Q: What does r2SCAN+D3(BJ) give for a 2D sheet of monoclinic HfZrS3Se (C2/m) (5 monolayers)?
A: The ionization potential is 6.36 eV.

Q: What does HLE16 give for the (11-20) face of rhombohedral Li3CuCl4 (R3m) (film thickness 5.7 Å)?
A: The ionization potential is 7.22 eV.